Computed values

[r²SCAN] Ti3B2Si (space group P63/mmc): density of states within about 0.4 eV of the Fermi level = 0.527 states/eV per atom
[GGA-PBE] CsBiF6 (cesium hexafluorobismuthate) (space group R-3, #148), ε_biax = +0.5% in the (0001) plane: strain normal to the (0001) plane = -0.212 %
[MACE-MPA-0 (machine-learned potential)] Sn2ZrPb3O9 (space group P4mm, #99) (remark: doubtful: it includes the strain energy of another functional's geometry): energy of formation = -1.87 eV/atom
[GGA-PBE] ordered Ge0.125Si0.875 (space group R3, #146): density of states within about 0.2 eV of the Fermi level = 0.098 states/eV per atom
[PET-OMat-S (machine-learned potential)] HfTaNbC3 (space group P-3m1), P-3m1 order with 33% unlike pairs: volume = 11.7 Å³/atom
[GGA-PBE] SnGeO4 (space group Pmn21), -2.4% biaxial strain in the (001) plane, other dimensions held (remark: doubtful): energy relative to the unstrained cell = 20.27 meV/atom
[rev-vdW-DF2] La2GeBr2 (space group R-3m, #166), cell parameters taken from La2GeI2: elastic constant C11 = 51.67 GPa, elastic constant C12 = 10.76 GPa, elastic constant C13 = -2.01 GPa, elastic constant C33 = -3.35 GPa, elastic constant C44 = 1.13 GPa
[DFT-LDA] W2Pb3O9 (space group R-3c, #167): mean electron mass = 1.62 m_e
[PBE+D3(BJ)] hexagonal lanthanum(III) oxide (space group P-3m1, #164): lowest optical phonon at the zone centre (negative if imaginary) = 101.5 cm⁻¹
[GGA-PBEsol] ordered Ta0.25Nb0.75P (space group C2, #5), ε_biax = -1.5% in the (010) plane: volume = 15.3 Å³/atom
[GGA-PBEsol] AuNa2KO2 (space group I4mm, #107): lowest optical phonon at the zone centre (negative if imaginary) = 96.11 cm⁻¹, mean electronic relative permittivity = 3.396, long-wavelength refractive index (mean over directions) = 1.843, birefringence (extraordinary less ordinary index) = 0.174
[DFT-LDA] 3C-silicon carbide (space group F-43m, #216) (remark: doubtful: it includes the strain energy of another functional's geometry): energy relative to the P-6m2 structure = -570.3 meV/atom